Computed values

Q: What does r2SCAN give for Ga3In2P4Sb (Imm2) (on the lattice of Ga3In2As4Sb)?
A: The mean distance to the closest neighbouring atom is 2.540 Å and the avg. NN distance at the P site (4 neighbors) is 2.534 Å.

Task: estimate the r2SCAN result for Nb8Hf (I4/mmm) (on the lattice of Nb8V).
Answer: mean distance to the closest neighbouring atom 2.777 Å and avg. NN distance at the Hf site (8 neighbors) 2.900 Å

Q: What does r2SCAN give for TaNb3Mo4 (Pmmm) (+1.6% uniaxial strain along [010], other dimensions held)?
A: The mean distance to the closest neighbouring atom is 2.785 Å, the min. Mo–1NN distance is 2.781 Å and the distance from Mo to its farthest first-shell neighbor is 2.817 Å.

Q: What does r2SCAN give for Ag2InGa (P4/mmm) (on the lattice of Mg2InGa)?
A: The mean distance to the closest neighbouring atom is 2.972 Å and the avg. NN distance at the Ag site (12 neighbors) is 3.085 Å.

Task: estimate the r2SCAN result for Li2CdCl2Br2 (Cmmm) (on the lattice of Li2MgCl2Br2).
Answer: mean distance to the closest neighbouring atom 2.658 Å and avg. NN distance at the Cd site (6 neighbors) 2.691 Å

Task: estimate the HSE06 result for BaSbO3 (R-3) (on the lattice of BaBiO3).
Answer: mean distance to the closest neighbouring atom 2.244 Å and avg. NN distance at the Sb site (6 neighbors) 2.181 Å

Q: What does r2SCAN give for Rh2Ni3 (Immm) (-1.5% biaxial strain in the (100) plane, other dimensions held)?
A: The mean distance to the closest neighbouring atom is 2.498 Å, the min. Ni–1NN distance is 2.488 Å and the distance from Ni to its farthest first-shell neighbor is 2.606 Å.

Q: What does r2SCAN give for Ge2N2O (Cmc21) (+1.6% biaxial strain in the (001) plane, other dimensions held)?
A: The mean distance to the closest neighbouring atom is 1.789 Å, the min. Ge–1NN distance is 1.764 Å and the distance from Ge to its farthest first-shell neighbor is 1.842 Å.

Task: estimate the r2SCAN result for InGaAl2N4 (R-3m) (-3% uniaxial strain along [0001], other dimensions held).
Answer: mean distance to the closest neighbouring atom 2.075 Å, min. N–1NN distance 2.038 Å and distance from N to its farthest first-shell neighbor 2.239 Å

Q: What does r2SCAN give for Zn2PN3 (Cmc21) (+2% uniaxial strain along [100], other dimensions held)?
A: The mean distance to the closest neighbouring atom is 1.766 Å, the min. P–1NN distance is 1.621 Å and the distance from P to its farthest first-shell neighbor is 1.726 Å.

Q: What does r2SCAN give for GeTiO4 (P2/c) (on the lattice of GeSiO4)?
A: The mean distance to the closest neighbouring atom is 1.796 Å and the avg. NN distance at the Ti site (6 neighbors) is 1.877 Å.

Task: estimate the PBEsol result for MgZn3Te4 (P-42m) (on the lattice of MnZn3Te4).
Answer: mean distance to the closest neighbouring atom 2.626 Å and avg. NN distance at the Mg site (4 neighbors) 2.721 Å

Task: estimate the r2SCAN result for K2InBiCl6 (R3) (+2.25% shear strain between [11-20] and [0001]).
Answer: mean distance to the closest neighbouring atom 2.841 Å, min. In–1NN distance 3.050 Å and distance from In to its farthest first-shell neighbor 3.219 Å

Q: What does r2SCAN give for LaMg (Cmcm) (on the lattice of LaIn)?
A: The mean distance to the closest neighbouring atom is 3.091 Å and the avg. NN distance at the Mg site (2 neighbors) is 2.857 Å.

Q: What does r2SCAN give for ZrSn3S7Se (R3m) (on the lattice of TiSn3S7Se)?
A: The mean distance to the closest neighbouring atom is 2.580 Å and the avg. NN distance at the Zr site (6 neighbors) is 2.570 Å.

Q: What does r2SCAN give for tetragonal PbTiO3 (P4mm) (+1.5% uniaxial strain along [110], other dimensions held)?
A: The mean distance to the closest neighbouring atom is 1.998 Å, the min. Pb–1NN distance is 2.498 Å and the distance from Pb to its farthest first-shell neighbor is 2.847 Å.

Task: estimate the r2SCAN result for LaPd4Au (Cmmm) (on the lattice of LaPd4Cu).
Answer: mean distance to the closest neighbouring atom 2.668 Å and avg. NN distance at the Au site (8 neighbors) 2.642 Å

Q: What does r2SCAN give for TiMo2Ru (I4/mmm) (on the lattice of TiTa2Ru)?
A: The mean distance to the closest neighbouring atom is 2.728 Å and the avg. NN distance at the Mo site (14 neighbors) is 2.950 Å.

Task: estimate the r2SCAN result for LuAlCO (P63mc) (on the lattice of ScAlCO).
Answer: mean distance to the closest neighbouring atom 1.928 Å and avg. NN distance at the Lu site (6 neighbors) 2.280 Å

Q: What does r2SCAN give for TaNi (P4/nmm) (on the lattice of TaPd)?
A: The mean distance to the closest neighbouring atom is 2.672 Å and the avg. NN distance at the Ni site (14 neighbors) is 2.926 Å.

Q: What does r2SCAN give for LaSn2 (Fd-3m) (on the lattice of LaIn2)?
A: The mean distance to the closest neighbouring atom is 3.247 Å and the avg. NN distance at the Sn site (6 neighbors) is 3.070 Å.

Task: estimate the HSE06 result for AcAgOS (P4/nmm) (on the lattice of AcAgOSe).
Answer: mean distance to the closest neighbouring atom 2.603 Å and avg. NN distance at the S site (4 neighbors) 2.727 Å

Q: What does r2SCAN give for LaRh2Zn4 (I4/mmm) (on the lattice of LaRh2Cu4)?
A: The mean distance to the closest neighbouring atom is 2.531 Å and the avg. NN distance at the Zn site (9 neighbors) is 2.659 Å.

Task: estimate the r²SCAN+D3(BJ) result for ruthenium diselenide (C2/m) (+2.4% shear strain between [001] and [010]).
Answer: mean distance to the closest neighbouring atom 2.401 Å, min. Se–1NN distance 2.359 Å and distance from Se to its farthest first-shell neighbor 2.567 Å